| crystal | case | method | remark | result |
|---|---|---|---|---|
| In-Ga-Zn oxide (amorphous, 5:1:6 metal atomic ratio) | In atom (bonded to 5 O at 2.07 to 2.20 Å), sample 1, generated by quenching, no defect introduced | HSE06 on r2SCAN geometries | such values missed their lab check, which had only other elements; a learned potential made the glass | ¹¹⁵In C_Q 191 MHz |
| w-Al0.83Sc0.17N with mutually compensating cation and nitrogen vacancies (2.08% and 2.08% of the respective sublattices) | zero external stress, single Al39Sc8N47 SQS cell, concerted ferroelectric switching via layered hexagonal geometry | PBEsol | not checked against measurements | ferroelectric switching energy barrier 87.3 meV per formula unit; energy difference between the reversed and initial states at fixed dopant positions 2.0 meV per formula unit |
| HfO2 on InP(001) (In-term.) | In atom (bonded to 4 P at 2.54 to 2.55 Å; 6.5 Å into the InP from the interface) in a stack | r2SCAN ΔSCF on HSE06 geometries | atoms' shifts narrowly missed their lab check; one small model of the interface | In 3d CLS vs. mean BE inside InP 0.00 eV |
| aniline adsorbed on bare monoclinic ZrO2(-111) | adsorbed as the whole molecule, 0.75 per square nanometre | RPA@PBEsol//r2SCAN+rVV10 | not checked against measurements | energy of adsorption, negative when adsorption is favorable -1.56 eV |
| the reaction Ni(dmap)2* → Ni(dmap)* + dmap* on Si-terminated NiSi2(111) | dmap: 1-dimethylamino-2-propoxide | optB88-vdW//rev-vdW-DF2 | the same calculation in rev-vdW-DF2 missed its lab check | forward barrier E_a,fwd, referenced to the adsorbed reactant 0.61 eV; transition-state energy referenced to the vapor-phase reactant -1.08 eV |
| m-Hf0.5Zr0.5O2 (-111) slab in vacuum (P21/c, 5 cation layers) | Hf and Zr ordered on alternate planes, bare slab biaxially strained by +1.5% | r2SCAN+rVV10 | the same calculation in HSE06 missed its lab check; the k-mesh can miss a band edge | ionisation potential from the bulk valence band maximum averaged over the two faces 7.11 eV |
| HfCl4 on a (2×2)-O overlayer at fcc hollows on Ir(111), θ_O = 1/4 ML | adsorbed as the whole molecule, 0.98 per square nanometre | r2SCAN+rVV10 | - | net Bader charge of the adsorbate 0.19 e; ΔΦ 0.28 eV |
| bare (10-10) face of hexagonal wurtzite ZnO | reaction ZnCl2* + en(g) → ZnCl2(en)* (en = ethylenediamine) at a top Zn atom (originally bonded to 3 O), in-plane supercell area: 1.34 nm2 | rev-vdW-DF2//r2SCAN+rVV10 | not checked against measurements; a state may be metastable | reaction energy of the ligand uptake step -2.01 eV |